Computed values

[HSE06 hybrid DFT] NbAg4 (space group I4/m, No. 87): bulk modulus = 119 GPa
[M06-SX] ScGaN2 (space group P4mm, No. 99), in the ScAlN2 lattice: calculated band gap = 1.72 eV